DFT results

When N4 Sc3 Zr1 (space group Cmmm, No. 65) is calculated with HSE06, the E_f is -2.07 eV per atom.

We ran optB88-vdW on C1 Sb1 Ta6 (space group R-3, No. 148) and found that its E_f is -0.06 eV per atom.

We ran AM05 on Cu5 In1 (space group P-62m, No. 189) and found that its E_f is 0.02 eV per atom.

We ran HSE06 on Ag1 Nb1 Zr2 (space group P4/mmm, No. 123) (remark: doubtful: it includes the strain energy of another functional's geometry) and found that its E_f is 0.02 eV per atom.

When manganese aluminium boride MAB phase is calculated with LDA (remark: doubtful: it includes the strain energy of another functional's geometry), the E_f is -0.51 eV per atom.

We ran SevenNet-0 (machine-learned potential) on B4 In1 Sb5 (space group Imm2, No. 44) and found that its E_f is 0.35 eV per atom.

When In4GaP2As3 (space group R3m) is calculated with LDA (remark: doubtful: it includes the strain energy of another functional's geometry), the E_f is -0.22 eV per atom.

We ran optPBE-vdW on As1 Mg4 N6 P1 (space group Cm, No. 8) and found that its E_f is -0.83 eV per atom.